{"compound": "tetragonal Sc4GeS3", "space_group": "I4/mmm", "method": "r2SCAN with the coupling to phonons", "Sommerfeld coefficient γ in r2SCAN, with any correction for spin-orbit coupling [mJ/(mol K²)]": 9.08}
{"compound": "orthorhombic V3B4", "space_group": "Immm", "method": "r2SCAN with the coupling to phonons", "Sommerfeld coefficient γ in r2SCAN, with any correction for spin-orbit coupling [mJ/(mol K²)]": 8.08}
{"compound": "Ca2Zn3Al6", "space_group": "P-62m", "method": "r2SCAN with the coupling to phonons", "Sommerfeld coefficient γ in r2SCAN, with any correction for spin-orbit coupling [mJ/(mol K²)]": 10.69}
{"compound": "rhombohedral Zr2Y2N3", "space_group": "R-3m", "system": "spin-orbit: if heavy", "method": "r2SCAN with the coupling to phonons", "Sommerfeld coefficient γ in r2SCAN, with any correction for spin-orbit coupling [mJ/(mol K²)]": 13.44}